Formula & Case & Theory & Remark & Bader atomic charge q(Hf) in the electronic ground state [e] & Bader charge on core-ionised Hf, counting the hole's positive charge [e] \\
\hline
amorphous HfO2 with 6.7 OH per nm² & surface Hf atom (bonded to 6 O, and to Cl of the adsorbate; 3.2 Å below the adsorbate-free surface's top heavy atom) beside intact adsorbed MoOCl4, coverage 0.84 per nm² & r²SCAN on r²SCAN+rVV10 geometries & one small patch, and a learned potential made the glass; at best metastable, as a reacted form is lower; a bond of the surface opens & 2.63 & 2.75 \\